First-principles data

With r2SCAN+rVV10, we obtain for K2SnAs2Se6 in P-3 a V/N of 28.7 A^3/atom. With r²SCAN, we obtain for Mg2 Ni2 Sn1 in C2/c an unscreened intraband plasma energy of 4.26 eV, a lowest principal unscreened plasma frequency of 3.60 eV, a lowest bulk plasmon energy of 14.10 eV, a plasmonic figure of merit −ε′/ε″ at 633 nm of 0.22, a solar absorptance αs (opaque) of 39 % and a luminous transmittance of a 10 nm thick film of 25 %. Calculations on C2 Co1 Hg1 O6 in R-3 with r2SCAN+U yield a magnitude of the spin contribution to the cobalt magnetic moment in the presence of SOC of 2.64 Bohr magnetons. Calculations on Co2Rh2IrPt2 in C2/m with r²SCAN yield an avg. Bader vol. (Co) of 10.0 Å³, an avg. Bader vol. (Rh) of 13.9 Å³, an avg. Bader vol. (Ir) of 15.9 Å³ and an avg. Bader vol. (Pt) of 16.0 Å³. With r2SCAN+U, we obtain for cryolite-type Na3NiF6 an elastic constant C44 of 28.7 GPa, an elastic constant C55 of 21.3 GPa, an elastic constant C66 of 30.3 GPa, an elastic constant C15 of -1.6 GPa, an elastic constant C25 of -5.2 GPa and an elastic constant C35 of 10.0 GPa. Calculations on Ag2 In4 La1 Pd1 in R-3m with r²SCAN yield a number of 4d electrons per silver atom in filled states of 9.7, a band center ε_4d − EF of occupied Ag states of -5.31 eV, a number of 5s electrons per indium atom in filled states of 1.2, a band center ε_5s − EF of occupied In states of -5.80 eV, a number of 5p electrons per indium atom in filled states of 2.2 and a band center ε_5p − EF of occupied In states of -2.98 eV. With GW (G0W0 from r2SCAN), we obtain for Bi1 O7 Y3 in Cmcm a calculated E_gap of 3.34 eV. Calculations on the 99Ru Mössbauer spectrum of La2RuAg in P4/mmm with r²SCAN yield a Ru isomer shift relative to Ru metal of 0.02 mm/s, a nuclear quadrupole coupling constant of ruthenium of 0.06 mm/s, a ruthenium electric field gradient (Vzz) of 0.80 ×10²¹ V/m² and an electric field gradient asymmetry η at the ruthenium nucleus of 0.00. With r²SCAN, we obtain for Sr3CaPt2 in C2/m an avg. Bader vol. (Sr) of 29.2 Å³, an avg. Bader vol. (Ca) of 16.2 Å³ and an avg. Bader vol. (Pt) of 51.9 Å³. With HSE, we obtain for C8H8CoN4O2S2 in P21/c a calculated E_gap of 2.76 eV. With r2SCAN+U shifted to the HSE06 gap, we obtain for Ba2 O6 Pu1 U1 in I4/m a refractive index in the long-wavelength limit of 2.11, an ion-clamped dielectric constant of 4.47, a real part of the complex refractive index at 589 nm of 2.24, a Δn(λ → ∞) of 0.055, a refractive-index anisotropy at 589 nm of 0.087 and a direct absorption edge (α = 1 μm⁻¹) of 2.73 eV. Calculations on Al1 Li4 O6 Sb1 in C2 with r2SCAN shifted to the HSE06 gap yield a n(589 nm, E ⊥ ab) of 1.74, a refractive index along the b axis at 589 nm of 1.78 and a RI at 589 nm (along a) of 1.78.